DFT results

At the r2SCAN level, the neutral $\mathrm{Ge_{i}}$ defect in La$_{2}$ScGe$_{2}$ (P4/mbm, No. 127) (supercell of 30 atoms) shows a density of states within about 0.4 eV of the Fermi level of 0.667 states/eV per atom.
At the TM level, the $\mathrm{Sn_{Al}}$ defect in CoNiCuAl (F-43m, No. 216) (substituted fraction x = 1/8) shows a density of states within about 0.4 eV of the Fermi level of 0.827 states/eV per atom.
At the PBEsol level, Va_{Te}^0 (site 3 of 4) in Pb6SSeTe4 (P1) (calculated in a cell of 36 atoms) shows a calculated widest gap near the Fermi level of 0.218 eV and a calculated gap between filled and empty levels of 0.218 eV.
According to r2SCAN, the neutral $\mathrm{B_{i}}$ defect in Be$_{17}$Ta$_{2}$ (R-3m, No. 166) (supercell size: 38 atoms, chemical potential limit: Be-rich) has a defect formation energy of 1.84 eV.
At the PBEsol level, PrAsTe (Pnma, No. 62) shows a largest spin moment on one atom of 1.992 μB.
According to r2SCAN, a (11-20)-oriented film of Ga$_{4}$AlN$_{2}$P$_{3}$ (~7 Å thick, indexed on the ordered crystal's axes, outermost P replaced by As) has an electron affinity of 4.07 eV.
At the WC level, TiB (Pnma, No. 62) shows a density of states within about 0.4 eV of the Fermi level of 0.554 states/eV per atom.
At the sX-LDA level, the (100) surface of FrAuSe (Cmcm) (7.3 Å film) shows an ionization energy of 4.80 eV.
According to PBEsol, Fe$_{6}$Pd$_{3}$PtNi$_{4}$ (P1, No. 1) has a mean distance from Pd to its 12 nearest neighbours of 2.591 Å.
According to rMS-RPBEl, Lu substituting for Au in A15 V3Au (Pm-3n) (1 in 8) (remark: doubtful: it includes the strain energy of another functional's geometry) has a substitution energy of 2.53 eV.
At the PBEsol level, the $\mathrm{Pt_{Si}}$ defect in tetragonal FeSi$_{2}$ (with 25% platinum) shows a density of states within about 0.4 eV of the Fermi level of 0.818 states/eV per atom.
According to HSE06, the $\mathrm{Pb_{Al}}$ defect in AgAlGeO$_{4}$ (I-4, No. 82) (substituted fraction x = 1/5) (remark: doubtful: it includes the strain energy of another functional's geometry) has a substitution energy of 6.95 eV.
According to r²SCAN+rVV10, the $\mathrm{Zr_{Cu}}$ defect in BaCu$_{2}$O$_{2}$ (I4$_{1}$/amd, No. 141) (substituted fraction x = 1/12) has a net spin moment of the cell of 1 μB and a largest spin moment on one atom of 0.182 μB.
According to PBEsol, the $\mathrm{Cd_{Al}}$ defect in Ti$_{3}$AlC (R-3m, No. 166) (substituted fraction x = 1/7) has a substitution energy of 0.51 eV.
At the PBEsol+SOC level, CaMn$_{2}$Bi$_{2}$ (P2$_{1}$/m, No. 11) (remark: not the ground state) shows a net moment of 1.35 μB/atom.
At the PBEsol level, InGa$_{4}$AlSb$_{6}$ (Cm, No. 8) shows a shear modulus (Hill average) of 28.48 GPa, a Young's modulus (Hill average) of 71.93 GPa, a Poisson's ratio (Hill average) of 0.263, a Vickers hardness (empirical estimate) of 4.301 GPa and a longitudinal speed of sound in a polycrystal of 4.050 km/s.
According to r²SCAN+rVV10, the $\mathrm{Ti_{Sc}}$ defect in Sc$_{2}$Mn$_{2}$O$_{7}$ (Fd-3m, No. 227) (substituted fraction x = 1/8) (remark: doubtful: the cell isn't fully relaxed) has a net spin moment of the cell of 25 μB and a largest spin moment on one atom of 2.849 μB.
At the HSE06 level, a (101)-oriented film of VPd$_{3}$Cu$_{2}$ (thickness ≈ 13 Å, indexed as {301} in the underlying tetragonal cell, Au substituted for the outermost Cu) shows a calculated band gap of 0.00 eV.
According to HSE06, Ba2CdTeO6 (R-3) has a lattice constant a of 5.925 Å and a lattice constant c of 14.44 Å.
According to PBEsol, the (100) surface of Cd4ZnS5 (Imm2) (6.1 Å film) has an ionization energy of 5.90 eV.
At the PBEsol level, a neutral Pt vacancy (site 1 of 4) in Pt9ZnIn2 (P4/mmm) (24-atom cell, from the pure elements) shows a defect formation energy of 1.90 eV.
According to MACE-MPA-0 (machine-learned potential), TiRuIr$_{2}$O$_{8}$ (Imm2, No. 44) has a bulk modulus of 242 GPa.
At the HSE06 level, a Hf$_{2}$ZnIn(1 1 0) slab (P4/mmm, No. 123) (t$_{film}$ = 6.4 Å) shows a density of states within about 0.2 eV of the Fermi level of 0.705 states/eV per atom.
At the r2SCAN level, FeCo$_{4}$ (I4/m, No. 87) shows an energy of formation of -0.11 eV/atom.